Simulation summary

Crystal & Symmetry & Case & Theory & Result \\
\hline
Ge & Fd$\bar{3}$m, cubic & ordered alloy with Zn substituting for 1 of 16 Ge atoms, neutral Ge$_{15}$Zn supercell, space group F$\bar{4}$3m, (111)[11$\bar{2}$] shear, all other stress components relaxed & RPBE & τ$_{true}$ at shear strain γ = 1.4% 0.35 GPa; τ$_{true}$ at shear strain γ = 3.5% 0.85 GPa; τ$_{true}$ at shear strain γ = 7% 1.67 GPa; τ$_{true}$ at shear strain γ = 10.5% 2.47 GPa; τ$_{true}$ at shear strain γ = 14% 3.12 GPa; τ$_{true}$ at shear strain γ = 17.5% 3.68 GPa \\
Co & P6$_3$/mmc, hexagonal & under (11$\bar{2}$2)[11$\bar{2}$$\bar{3}$] shear, all other stress components relaxed & DFT (PBEsol) & τ$_{true}$ at shear strain γ = 12.2% 11.3 GPa; τ$_{true}$ at shear strain γ = 14% 10.7 GPa \\